Calculated properties

Crystal & Space group & Case & Functional & Remark & Result \\
\hline
SrAlSi & P-6m2, no. 187 & - & r2SCAN & - & mass per unit volume 3.17 g/cc; energy relative to competing phases -36 meV atom⁻¹; cohesive energy per atom 3.82 eV/atom; total density of states (TDOS) at E$_{F}$ 0.39 per eV per atom \\
RbSnGe$_{2}$As$_{3}$ & Pnma, no. 62 & - & HSE06 & - & computed minimum direct energy gap 1.46 eV \\
Cd$_{2}$Te$_{3}$I$_{4}$ & P-3m1, no. 164 & - & Meep, on r²SCAN+D4 with the gap of HSE06 & - & extinction ratio of the wire grid at 193 nm 27.3 dB; TM transmittance of the wire-grid polarizer at 193 nm 28 % \\
HgCl$_{2}$ & Cmce, no. 64 & temperature: 600, bands: hse06, doping: 21 & r²SCAN's bands fitted to HSE06's (with spin-orbit coupling) & - & band gap (+) or band overlap (−) of the band structure used, in HSE06 with SOC 4.05 eV \\
Ba3AlN3 & C2/m & - & r2SCAN & - & mass per unit volume 5.87 g/cc; energy relative to competing phases 80 meV atom⁻¹; cohesive energy per atom 4.30 eV/atom \\
(021) CoFeO$_{3}$ surface & Pnma, no. 62 & - & r²SCAN+U & - & γ$_{surf}$ 1.6 J/m^2 \\
(11-22) YMnCo$_{4}$ surface & P6$_{3}$mc, no. 186 & - & r2SCAN & - & γ$_{surf}$ 1.9 J/m^2 \\
NaF$_{3}$ & P-3, no. 147 & - & r2SCAN & - & V/N 12 A^3/atom \\
NaBiSe$_{2}$ & R-3m, no. 166 & - & r2SCAN & - & elastic shear modulus 24 GPa; Young's modulus 59 GPa \\
CuAuWTe$_{4}$ & P-42c, no. 112 & temperature: 600, bands: hse06, carriers: holes, doping: 19 & strained cells' stresses (r²SCAN) & - & longitudinal modulus used as AMSET input 41 GPa \\
BeAl$_{2}$S$_{4}$ & Pnma, no. 62 & start: r²SCAN, carriers: holes & G0W0@r²SCAN & - & single-shot GW effective mass of holes in the lightest direction 1.23 m0; G0W0 hole effective mass along the heaviest direction 2.34 m0; assured hole density-of-states effective mass (G0W0) 4.08 m0; p-type Fermi surface complexity factor N$_{v}$*K* from G0W0 3.8; assured hole Fermi-surface complexity factor N$_{v}$*K* at the G₀W₀ level 3.8 \\
CsMoOBr3F2 & P-1 & - & rev-vdW-DF2 & - & magnetic moment per atom 0.0 μB per atom \\
KNaGa$_{2}$BiSb$_{7}$ & Pmn2$_{1}$, no. 31 & - & r2SCAN & - & elastic shear modulus 15 GPa; Young's modulus 38 GPa \\
(001) ZrGe surface & Pnma, no. 62 & - & r2SCAN & - & γ$_{surf}$ 1.4 J/m^2 \\
Bi$_{2}$ZnO$_{4}$ & P4/ncc, no. 130 & - & r²SCANh & without LO-TO splitting & highest phonon wavenumber at q = 0 (without LO–TO splitting) 600 cm⁻¹ \\
BaBi3O4TeI & Pmn21 & - & r2SCAN & - & magnetic moment per atom 0.0 μB per atom \\
(010) LiZnTiVN$_{4}$ surface & Pc, no. 7 & - & r2SCAN & - & γ$_{surf}$ 1.6 J/m^2 \\
Ti$_{3}$MoN$_{4}$ & Pm-3m, no. 221 & - & r2SCAN & - & V/N 10 A^3/atom \\
Ag$_{3}$AuIn$_{2}$Ga$_{2}$Te$_{8}$ & P-4, no. 81 & temperature: 900, bands: hse06, carriers: holes, doping: 19 & strained cells' levels (r²SCAN, without spin-orbit coupling) & - & hole deformation potential 2.7 eV \\
NaScTi$_{2}$O$_{6}$ & P2$_{1}$/m, no. 11 & - & PBE0 & - & ΔH$_{f}$ -3.2 eV/atom \\
CsZnInTe$_{3}$ & C2/c, no. 15 & temperature: 300 & Boltzmann equation in r²SCAN & - & direction-averaged lattice contribution to the thermal conductivity at 300 K from Boltzmann transport theory at the r2SCAN level 0.34 W/m-K; smallest principal value of the lattice thermal conductivity tensor at 300 K from the Boltzmann transport equation with r²SCAN 0.20 W/m-K; highest-to-lowest directional ratio of lattice thermal conductivity κ$_{l}$ at 300 K obtained by solving the BTE with r2SCAN force constants 2.02; r2SCAN average phonon linewidth-to-frequency ratio at 300 K 8.0 %; off-diagonal share of κ$_{lat}$ at 300 K with the r2SCAN meta-GGA 43 % \\
YSiHBrF$_{3}$ & Pm, no. 6 & - & r2SCAN & - & computed band-gap energy 3.0 eV \\
YCuSn & P6$_{3}$mc, no. 186 & - & r2SCAN & - & electrical resistivity of a square nanowire 8 nm wide at 300 K (r2SCAN) 73.6 micro-ohm cm \\
(110) AlSb surface & P-42$_{1}$m, no. 113 & - & r²SCAN+rVV10 & - & γ$_{surf}$ 0.7 J/m^2 \\
Cs2BiSb & P21 & temperature: 300 & Boltzmann equation in r²SCAN+rVV10 & - & r²SCAN+rVV10 κ$_{l}$,avg at T = 300 K 0.25 W/m-K; smallest principal value of the lattice thermal conductivity tensor at 300 K from the Boltzmann transport equation with r²SCAN 0.18 W/m-K; highest-to-lowest directional ratio of lattice thermal conductivity κ$_{l}$ at 300 K obtained by solving the BTE with r2SCAN force constants 1.94; mean fractional phonon linewidth at T = 300 K from r²SCAN Boltzmann transport calculations 4.30 %; wave-like tunneling fraction of the lattice thermal conductivity at 300 K from the Boltzmann transport equation with r2SCAN 31.00 % \\
MgMnTi$_{3}$O$_{8}$ & Pmn2$_{1}$, no. 31 & - & r²SCAN+U & - & computed minimum direct energy gap 2.58 eV \\
Cu$_{3}$Be & P4/mmm, no. 123 & - & r²SCAN, from the Fermi surface & - & mean free-carrier plasma frequency ω$_{pl}$ 8.46 eV \\
Sr$_{2}$Ag$_{4}$Nb$_{3}$O$_{10}$ & Cmmm, no. 65 & - & r²SCAN+rVV10 & - & photon-energy span of the optically clear window above the lowest-lying plasmon mode 1.62 eV; energy width of the hyperbolic regime 1.30 eV; chroma √(a*² + b*²) 6; CIELAB L* 43; colour coordinate a* 4; b* value -4 \\
Cs1 Ru1 Ta2 Te3 & P2$_1$/m & - & vdW-DF3-opt2 & - & mass per unit volume 7.93 g/cc; energy relative to competing phases 7 meV atom⁻¹; total density of states (TDOS) at E$_{F}$ 0.32 per eV per atom \\
CoBe$_{2}$ & P-62m, no. 189 & - & r2SCAN & the magnetic order is undecided & magnetic moment per atom 0.4 μB per atom \\
Al3 Cu2 Pr1 & P6/mmm & - & PBEsol & - & mass per unit volume 5.69 g/cc; total density of states (TDOS) at E$_{F}$ 0.31 per eV per atom \\
PtWO$_{4}$ & Cmmm, no. 65 & - & r²SCAN+U & - & V/N 15 A^3/atom \\